Computed values

amorphous In-Ga-Zn-O (In:Ga:Zn = 2:1:1), In atom (neighbours O at 2.05, 2.06, 2.13, 2.14 and 2.20 Å; nearest metal In at 3.20 Å; 2.44 Å from the defect) at interstitial H (charge +1; as a hydroxyl; nearest metals Ga at 2.3 Å, In at 2.4 Å, Ga at 2.5 Å, Ga at 2.8 Å and In at 3.0 Å) / r²SCAN ΔSCF (remark: not checked against measurements; a learned potential made the glass; without the cell's charged background, about 0.2 eV higher per unit of positive charge) / In 3d XPS binding energy shift vs. the mean over In atoms in the defect-free film -0.06 eV
amorphous indium gallium oxide with an atomic In:Ga ratio of 2:1, O atom (bonded to 2 In and 1 Ga; to 3 In and 1 Ga without the defect; 3.20 Å from the defect) at an O vacancy (charge +2; the missing O was bonded to 3 In and 1 Ga; nearest metals Ga at 2.1 Å, In at 2.4 Å, In at 2.6 Å, Ga at 3.2 Å and In at 3.3 Å) / DFT (r2SCAN) (remark: such values missed their lab check; a learned potential made the glass) / ¹⁷O QCC (C_Q) 5.51 MHz / asymmetry parameter η of the electric field gradient tensor 0.48